First-principles data

LDA predicts that HfNbS₃Te (P3m1) (remark: doubtful: it includes the strain energy of another functional's geometry) has a ΔHf of -1.16 eV atom⁻¹. SevenNet-0 (machine-learned potential) gives Er2CF2 (P-3m1) (remark: doubtful: it relaxed to a cell whose proportions differ from the given one's by over 8%) a ΔHf of -2.48 eV atom⁻¹. TPSS predicts that BaRuN₃ (Pmc2₁) (remark: doubtful: it includes the strain energy of another functional's geometry) has a ΔHf of -0.18 eV atom⁻¹. PBEsol predicts that Ni₂RhAl₄ (R3̄m) has a ΔHf of -0.75 eV atom⁻¹. PBEsol gives NbCo3Ge2 (P4/mmm) a ΔHf of -0.19 eV atom⁻¹. HSE06 predicts that ordered In₀.₂Ga₀.₈P₀.₂As₀.₈ (R3m) has a ΔHf of -0.43 eV atom⁻¹. AM05 predicts that Ca₃YPt₄ (I4/mmm) (remark: doubtful: it includes the strain energy of another functional's geometry) has a ΔHf of -0.86 eV atom⁻¹. mBEEF gives Fe4IrPdGe2 (P-4m2) (remark: doubtful: it includes the strain energy of another functional's geometry) a ΔHf of -0.23 eV atom⁻¹. RPA@r²SCAN predicts that Ta₂MoRe (Fm3̄m) has a ΔHf of -0.36 eV atom⁻¹. r2SCAN predicts that NaIn₃Sb₂Te₂ (P4̄m2) has a ΔHf of -0.48 eV atom⁻¹. HSE06 gives cadmium nitride (R3̄c) (remark: doubtful: it includes the strain energy of another functional's geometry) a ΔHf of 0.60 eV atom⁻¹. When Cd3N2 (Sc2O3 type, Ia-3) is measured, the formation enthalpy is 38.6 kcal/mol (298 K). r²SCAN+rVV10 gives CSe2 (Pbcn) (remark: doubtful: it includes the strain energy of another functional's geometry) a ΔHf of 0.69 eV atom⁻¹. PBEsol predicts that ordered AlP₀.₂As₀.₆Sb₀.₂ (C2) (C2 configuration, 50% heteroatomic pairs) has a ΔHf of -0.38 eV atom⁻¹. PBEsol+D3(BJ) predicts that CaS2C2O6F6 (R-3) (remark: doubtful: it includes the strain energy of another functional's geometry) has a ΔHf of -1.84 eV atom⁻¹. r²SCAN+D3(BJ) predicts that C₁₀F₄N₄S₄ (P2₁/c) has a ΔHf of -0.22 eV atom⁻¹. MACE-MPA-0 (machine-learned potential) predicts that Ca₂Ni₆SnC (R3̄m) has a ΔHf of -0.22 eV atom⁻¹. r²SCAN+SOC gives PbSiP₂ (I4̄2d) a ΔHf of -0.02 eV atom⁻¹. PET-OMAD-S (machine-learned potential) gives In₅BAs₆ (Pm) a ΔHf of -0.03 eV atom⁻¹. PET-OMat-S (machine-learned potential) gives Na2SnI4 (Cmmm) a ΔHf of -1.08 eV atom⁻¹. SCAN+rVV10 predicts that ordered MgS₀.₂Se₀.₂Te₀.₆ (R3m) (remark: doubtful: it includes the strain energy of another functional's geometry) has a ΔHf of -1.16 eV atom⁻¹. optB88-vdW predicts that TiNbGe₂Si₂ (F222) has a ΔHf of -0.30 eV atom⁻¹. RPA@r²SCAN gives GaNbCN (P6̄m2) a ΔHf of -0.11 eV atom⁻¹. TM predicts that CuGeOS (P4/nmm) (remark: doubtful: it includes the strain energy of another functional's geometry) has a ΔHf of -0.48 eV atom⁻¹. r2SCAN gives AuInSnTe₄ (I4̄) a ΔHf of -0.26 eV atom⁻¹.